First-principles data

When a (101̄0) slab of hexagonal tantalum nitride (TaN) (P6̄2m, No. 189) (ε-phase structure, 18.0 Å slab, with a stepped cut in a cell of 2.91 × 10.40 Å, on one of the slab's two faces, for the N atom 0.26 Å below the outermost atom) is calculated with r2SCAN (remark: r2SCAN probably overstates the clean faces' magnetism; may depend on the slab's thickness), the q_Bader is -1.63 e and the minimum N-Ta distance is 2.088 Å. When a (111) slab of cubic gallium phosphide (GaP) (F4̄3m, No. 216) (18.9 Å slab with stepped termination, surface cell a = 7.71 Å, b = 7.71 Å, γ = 60°, one of its two surfaces, P site at depth 0.94 Å from the outermost atom) is calculated with r2SCAN (remark: may depend on the slab's thickness), the q_Bader is -0.80 e and the minimum P-Ga distance is 2.332 Å.